Calculated properties

1. AgPbZrNbO6 (space group R3): r2SCAN, static, by perturbation theory directional maximum of static d_SHG for like polarizations 11.19 pm/V, zero-frequency second-order non-linear optical coefficient d of the powder 6.84 pm/V
2. CsMg6Al5Te14 (space group P1): r2SCAN, static, by perturbation theory directional maximum of static d_SHG for like polarizations 23.91 pm/V, zero-frequency second-order non-linear optical coefficient d of the powder 15.31 pm/V